{"compound": "orthorhombic La2Sb (001)", "space_group": "Pnma, no. 62", "system": "15.7 Å thick film", "method": "HSE", "remark": "doubtful: it includes the strain energy of another functional's geometry", "surface energy [J/m²]": 0.83}
{"compound": "HfZr2Ir2Cu", "space_group": "C2/m", "method": "r²SCAN", "remark": "doubtful: the cell and its end members may not have kept one structure", "energy of mixing from Zr3Ir2Cu and Hf3Ir2Cu in the Cmmm structure [meV/atom]": -2.304}